{"formula": "cubic Fe1 Ru1 Sc1 Zr1", "sg": "F-43m", "case": "(110) face, slab thickness = 6.7 Å", "xc": "DFT-r2SCAN", "density of states N(E) averaged over approximately E_F ± 0.2 eV [states/eV per atom]": 0.908, "spin polarization near E_F [%]": -41.26, "maximum spin magnetic moment on a single atom [μB]": 2.536}
{"formula": "monoclinic Hg3 Se2 Te1", "sg": "Cc", "case": "(010) face, slab thickness = 13.3 Å", "xc": "DFT-r2SCAN", "ionization potential (IP) [eV]": 5.3}
{"formula": "orthorhombic Fe5 Hf6 Ni1", "sg": "Immm", "case": "(001) face, slab thickness = 6.6 Å", "xc": "DFT-r2SCAN", "remark": "doubtful", "electron work function [eV]": 4.3}
{"formula": "cubic Ca1 P1 Pt1", "sg": "P2_13", "xc": "PET-OMat-S (machine-learned potential)", "atomic volume [Å³ per atom]": 20}